Calculated properties

Crystal & Symmetry & System & Theory & Remark & Result \\
\hline
in-plane Cl diffusion along the coincidence interface between Rh(111) and Si-terminated 3C-SiC(111) & - & matched at 4:3 surface cells, rotated by 30°, SiC strained by 0.7% and 0.7% & DFT-r2SCAN & this method missed its lab check; an idealized interface; may depend on the cell's width & activation energy in the easiest direction minus the bulk's -0.20 eV; activation energy in the easiest direction minus the bulk's, plus the segregation energy -1.39 eV \\
4H-SiC & - & P$_\text{Si}$-Vac$_\text{C}$, on the hexagonal site of Si and the quasi-cubic site of C, net spin 1 μB at charge 0 and 0 μB at charge -1 & DFT-HSE06 & such values missed their lab check & relaxation energy (charge 0, from the geometry of charge -1) 0.53 eV; Huang Rhys factor (charge 0, from the geometry of charge -1) 17; effective phonon energy (charge 0, along the 0/-1 configuration coordinate) 27 meV; relaxation energy (charge -1, from the geometry of charge 0) 0.56 eV; Huang Rhys factor (charge -1, from the geometry of charge 0) 13; effective phonon energy (charge -1, along the 0/-1 configuration coordinate) 38 meV \\
Ti diffusion along the Σ5 twist grain boundary on the (001) plane of fcc Al & - & - & RPBE & the same calculation in r2SCAN missed its lab check; may depend on the cell's width & activation energy including any defect formation (along [310]) 1.63 eV; activation energy in the easiest direction minus the bulk's -0.42 eV; activation energy in the easiest direction minus the bulk's, plus the segregation energy -0.63 eV \\
amorphous In-Zn oxide (In:Zn = 1:1) & - & Zn atom (bonded to 4 O at 1.92 to 2.09 Å), defect-free, quenched sample 7 & DFT-r2SCAN & such values missed their lab check; a learned potential made the glass; the sign means little, as η is near 1 & quadrupole coupling C_Q of ⁶⁷Zn -22.4 MHz; field-gradient asymmetry η 0.95 \\
amorphous indium gallium oxide with an atomic In:Ga ratio of 1:5 & - & O atom (bonded to 3 Ga; 2.81 Å from the defect) at interstitial H (charge -1; as H on metal; nearest metals Ga at 1.5 Å, In at 2.2 Å, Ga at 2.7 Å, Ga at 3.1 Å and Ga at 3.2 Å) & DFT-r2SCAN & not checked against measurements; a learned potential made the glass; usually not the lowest form at this charge; without the cell's charged background, about 0.2 eV higher per unit of positive charge; with the core hole its sign may differ & initial-state O 1s binding-energy shift (relative to its element's mean in the defect-free film) 0.22 eV; initial-state O 1s binding-energy shift (relative to the same atom without the defect) -0.09 eV \\
the aqueous cleavage of the Ge-Ge bond of GeH2(GeH3)-GeH3 (a cluster model of germanium) by F⁻ & - & 6 further explicit waters, etchant at 1 mol/L, direct path with no adduct & r2SCAN-D4/SMD//B3LYP-D4 & this method missed its lab check & Gibbs energy of the reactant complex relative to the separated reactants (25 °C) 22.7 kJ/mol; Gibbs energy of the first intermediate relative to the separated reactants (with the bond broken and a new group on the center, 25 °C) 133.4 kJ/mol; Gibbs energy of the second intermediate relative to the separated reactants (with the bond broken and a new group on the center, 25 °C) 132.0 kJ/mol; Gibbs energy of the third transition state relative to the separated reactants (H transfer, 25 °C) 138.0 kJ/mol; Gibbs energy of the product complex relative to the separated reactants (25 °C) 58.6 kJ/mol \\
orthorhombic IrSi & Pnma, no. 62 & isolated 1.94 nm thick (100) slab, 21 atomic layers, both faces Si-terminated and cut 1.00 Å above the next Ir layer & RPBE on rescaled r2SCAN geometries & this method missed its lab check on elements' work functions & work function 4.81 eV \\
amorphous HfO$_2$ sandwiched between two Pt(111) electrodes & - & Pt atom (bonded to 1 O at 2.02 Å and 9 Pt at 2.62 to 3.04 Å; bonded to the added O; 2.3 Å into the electrode from the electrode's outer plane) at interstitial O (2.9 Å into the electrode from the electrode's outer plane) in a stack & LAK ΔSCF on r2SCAN geometries & atoms' shifts narrowly missed their lab check; one small model of the interface; the stack has a lower, rebuilt form; includes a wider rearrangement of the stack & core-level Pt 4f binding-energy shift (relative to the same atom without the defect) 0.57 eV \\
wurtzite-type Zn$_{0.67}$Mg$_{0.33}$O containing 2.08 at.% substitutional sulfur on an anion basis & - & stress-free, one quasi-random Zn32Mg16O47S cell, lowest unconstrained path found for polarization reversal in 48 formula units & DFT (LDA) & not checked against measurements; its saddle is one of uniform reversal & switching barrier 67.0 meV per formula unit \\
reaction HCOOH* → HCO* + OH* on Rh(111) precovered with 1.3 acac per nm² & - & 1.57 nm² cell, acac: acetylacetonate & RPBE//rev-vdW-DF2 & the barrier may be too high, as the path starts above the reactants' lowest state; the clean surface's value is doubtful; the clean surface's cell may differ in width & energy of the transition state less that on the clean surface, both relative to the gas 0.05 eV \\
clean (110) surface of tantalum & - & C atom (in C4O4W; bonded to O and W, and to 3 Ta of the surface; C-O 1.43 Å, C-W 2.15 Å, C-surface Ta 2.21 to 2.45 Å) of the adsorbed product of the step W(CO)5* → W(CO)4* + CO* (earlier: W(CO)6 dissociates at its bond to CO), coverage 0.81 per nm² & r2SCAN on r2SCAN+rVV10 geometries & the product may have lower forms & Bader charge of C (ground state) -0.58 e; Bader charge of C (with the core hole, counting its charge) -0.89 e; adsorbate's gain of Bader electrons with the core hole (which overstates the charge transfer) 0.96 \\
the reaction Ir(EtCp)(chd)* → Ir(cyclo[CH2CHCHCHCHCH])(EtCp)* + H* on Ir(111) precovered with 5.6 CO per nm² & - & 1.61 nm² cell, chd: 1,3-cyclohexadiene & harmonic transition-state theory on optB88-vdW//rev-vdW-DF2 & the same calculation in rev-vdW-DF2 missed its lab check on clean surfaces' barriers; any barrier to entering the layer is left out; may be too fast, as any rise to the separated fragments isn't counted & log10 of the reaction probability per collision from the gas (300 °C, if the layer doesn't block it) 0.0 \\
gas-phase dissociation CoCp(CO)(SMe2) → CoCp(CO) + Me2S & - & - & PBE0-D3(BJ)//ωB97X-D3(BJ) & not checked against measurements; a ground state's spin is unsure & bond dissociation energy at 0 K 0.65 eV \\
aqueous conversion of [Zr(C3H2O4)(OH)(H2O)4]⁺ (capped trigonal prismatic, singlet, ligand bound by 2 carboxyl O) to [Zr(C3H2O4)(OH)(H2O)5]⁺ (dodecahedral, singlet, ligand bound by 2 carboxyl O) & - & balanced by liquid water; ligand, in any protonation state: malonate & ωB97M-V/SMD//B3LYP-D4 with 12 explicit outer waters and a learned potential's vibrations & not checked against measurements; unsure by about 10 kJ/mol & standard Gibbs energy change at 25 °C 9.0 kJ/mol \\
Cd-doped wurtzite ZnO with Cd on 8.33% of cation sites & - & (0001) film at 0% biaxial strain, one quasi-random Zn44Cd4O48 cell, lowest unconstrained path found for polarization reversal in 48 formula units & r2SCAN+rVV10 & not checked against measurements & switching barrier 64.9 meV per formula unit \\
HfO2 & Pca21 & polar orthorhombic structure, axes b < c < a, in shear on (110) along [001], other stresses relaxed & HSE06 on r2SCAN geometries & the same calculation in r2SCAN missed its lab check; the functionals may not fail in the same way & ideal shear strength (estimated at r2SCAN's peak strain) 6.60 GPa \\
initially bare NiSi(010), in the setting Pnma, whose b is the shortest axis, after adsorbing 10.6 N per nm² & - & removal of one surface atom as Ni(g), 1.13 nm² cell & rev-vdW-DF2//r2SCAN+rVV10 & not checked against measurements; a rebuilt layer, which a real surface needn't reach; an upper bound; the starting surface has a lower form & removal energy (at the easiest site found, with any ligands taken from the surface) 5.37 eV \\
amorphous In-Ga-Zn oxide (In:Ga:Zn = 3:1:1) & - & O atom (neighbours Ga at 1.90 Å (which has 4 O), In at 2.09 Å (5 O), In at 2.22 Å (6 O), In at 2.43 Å (6 O); 2.0 Å from the defect) at an O vacancy (charge +2; the missing O was bonded to 2 In and 1 Ga; nearest metals Ga at 1.7 Å, In at 2.1 Å, In at 2.3 Å, In at 3.2 Å and Ga at 3.3 Å) & r2SCAN with half a core hole & such values missed their lab check; a learned potential made the glass & shift of the onset of the O K-edge absorption (relative to the same atom without the defect) 0.71 eV; shift of the centroid of the O K-edge absorption (relative to the same atom without the defect) 0.04 eV \\
outward diffusion of B at the N-terminated ε-TaN(10$\bar{1}$1) surface & - & 1.2 B atoms/nm², from its most stable site 2.15 to 4.3 Å deep to that up to 2.15 Å deep & rev-vdW-DF2 & not checked against measurements; the saddle leads to a state with a displaced host atom; not the effective barrier, as the route passes a lower minimum that would trap the atom & energy of the saddle point relative to the starting site (without zero-point energy) 1.36 eV \\
amorphous Ga-Zn oxide (Ga:Zn = 5:1) & - & Ga atom (bonded to 4 O; 3.28 Å from the defect) at an O vacancy (charge 0; the missing O was bonded to 2 Ga and 1 Zn; nearest metals Ga at 1.6 Å, Ga at 1.7 Å, Zn at 2.6 Å, Ga at 3.0 Å and Ga at 3.3 Å) & HSE06 on r2SCAN geometries & such values missed their lab check; a learned potential made the glass & quadrupole coupling C_Q of ⁷¹Ga 19.1 MHz \\
ordered Hf$_{0.5}$Zr$_{0.5}$O$_2$ & P$\bar{1}$, no. 2 & Ar$_\text{i}$, an ordered alloy & DFT-HSE06 & the carriers may be the host's own; a lower state may be missing; the host's gap may be too narrow; this method missed its lab check & transition level above valence band (+2/0) 1.70 eV; transition level below conduction band (+2/0) 3.75 eV \\
RuCl2(CO)3(ads) on Cl-precovered Ru(0001) with an Cl areal density of 3.9 × 10^14 cm⁻² & - & 1.02 nm² surface supercell & RPBE//rev-vdW-DF2 & the same calculation in rev-vdW-DF2 missed its lab check on clean surfaces; the layer rearranges into a higher form than its reference, and a lower one may exist & adsorption energy (negative if bound) -1.62 eV \\
regular Si-Ge bond near the interface of SiO2 on Ge(001) & - & 0.2 Å into the amorphous SiO2 from interface 2, total charge 0, reaction: Si-Ge + HF → Si-F + H-Ge & DFT-HSE06 & one path at one site in one model; an end point may not be fully relaxed; not checked against measurements & energy of the final state relative to the neutral site alone and HF in the gas -0.35 eV \\
α-In$_2$Se$_3$-type single layer of GaInS$_2$Se whose five atomic planes run S, Ga, Se, In, S from the bottom up & - & the polar form is the one with its fourfold metal below, in a form that is polar, but stacked as AbBaC, on its own relaxed lattice & r2SCAN+rVV10 & not checked against measurements & energy relative to the polar form -1.55 meV per 5-atom cell \\
rutile GeO2 & P42/mnm & Ga on Ge's site next to Ga on Ge's site, in its lowest form at each charge & DFT-HSE06 & the supercell may bias an open shell's anisotropy; not checked against measurements & transition level above the valence band top at a hydrostatic volume change of -1.5% (0/-1) 0.268 eV; transition level above the valence band top at a hydrostatic volume change of +1.5% (0/-1) 0.303 eV; transition level above the valence band top at -2% biaxial strain in the (001) plane (0/-1) 0.273 eV; transition level above the valence band top at +2% biaxial strain in the (001) plane (0/-1) 0.308 eV; transition level above the valence band top at -1% strain under uniaxial stress along [100] (0/-1) 0.289 eV; transition level above the valence band top at +1% strain under uniaxial stress along [100] (0/-1) 0.294 eV \\
monoclinic ZrO2 & P21/c & Ca on Zr's site next to N on O's site, charge +2, spin 1/2, on the O site with 3 Zr at a mean 2.09 Å, about C1 symmetry, nucleus: Ca with 6 O at 2.17 to 2.37 Å and 1 N at 2.94 Å, part of the defect, 2.94 Å from the atom with the most spin & r2SCAN on HSE06 geometries & - & quadrupole coupling eQVzz/h of ⁴³Ca -3.26 MHz; net spin on the atom (in its Voronoi cell) -0.001 electrons \\
layered hexagonal (held flat) ZnO with Li on 25% of the cation sites and Ga on 25% of the cation sites & - & stress-free, one quasi-random Zn24Li12Ga12O48 cell & DFT (LDA) & not checked against measurements & energy relative to the wurtzite phase 71.1 meV per formula unit \\
amorphous indium gallium oxide with an atomic In:Ga ratio of 1:2 & - & Ga atom (bonded to 4 O; 3.15 Å from the defect) at interstitial H (charge -1; as H on metal; nearest metals Ga at 1.8 Å, In at 2.0 Å, In at 2.7 Å, Ga at 3.2 Å and In at 3.4 Å) & DFT-r2SCAN & not checked against measurements; a learned potential made the glass; usually not the lowest form at this charge; without the cell's charged background, about 0.2 eV higher per unit of positive charge; with the core hole its sign may differ & initial-state Ga 1s binding-energy shift (relative to its element's mean in the defect-free film) 0.24 eV; initial-state Ga 1s binding-energy shift (relative to the same atom without the defect) -0.02 eV \\
β-Ga2O3 & C2/m & Fe on Ga's site next to Mg on Ga's site, charge +1, spin 3/2, on the Ga site with 6 O at a mean 2.00 Å and the Ga site with 6 O at a mean 2.00 Å, about C1 symmetry, nucleus: Fe with 6 O at 1.75 to 1.98 Å, part of the defect and with the most spin & DFT-HSE06 & transition-metal guests' couplings missed their lab check; the ground state is unsure; the orbital term is left out, and may be large & isotropic ⁵⁷Fe hyperfine coupling a -14.5 MHz; axial ⁵⁷Fe hyperfine coupling b (A∥ = a + 2b) 0.45 MHz \\
ZrSiO4 & I41/amd & F on O's site next to N on O's site, charge -1, spin 1/2, about Cs symmetry, nucleus: Si with 4 O at 1.61 to 1.63 Å, 3.67 Å from the atom with the most spin, mean of 2 alike & DFT-HSE06 & this charge is never the stable one; the isotropic part lacks core polarization & isotropic ²⁹Si hyperfine coupling a -0.20 MHz; axial ²⁹Si hyperfine coupling b (A∥ = a + 2b) -0.60 MHz \\
a-TiSi$_2$O$_6$ & - & one N2 molecule, at one cell's bottleneck, in a ring of 1 Ti, 7 Si and 8 O atoms, centred 1.7 Å from the nearest atom of the undisturbed glass, closest contact N to O 2.64 Å, at the transition state & r2SCAN+rVV10 & a learned potential made the glass & Bader charge of the molecule -0.03 e; bond length in the molecule 1.111 Å; largest displacement of an atom of the glass 1.03 Å; strain energy of the glass 0.40 eV \\
the gas-phase protolysis GeH2(OCH3)2 + CH3OH → GeH(OCH3)3 + H2 & - & - & ωB97X-D3(BJ) & - & Ge-H distance (reacting bond in the first reactant) 1.53 Å; Ge-H Mayer bond order (reacting bond in the first reactant) 0.94; Hirshfeld charge on the Ge in the first reactant 0.48 e; H-O distance (reacting bond in the second reactant) 0.96 Å; H-O Mayer bond order (reacting bond in the second reactant) 0.98 \\